First-principles data

α-cristobalite-type SiO$_{2}$(101) with a surface fluorine concentration of 4.9 × 10¹⁸ atoms m⁻², Zr atom (bonded to 4 N, and to F of the surface) of intact adsorbed Zr(NMe2)4, adsorption density 0.61 nm⁻²
functional: r2SCAN+rVV10
remark: at best metastable, as a reacted form is lower
minimum Zr–N bond length: 2.03 Å
longest Zr-N bond distance: 2.33 Å
Zr–F bond length to the surface: 2.28 Å
height along the surface normal, measured from the adsorbate-free slab's topmost heavy atom: 1.7 Å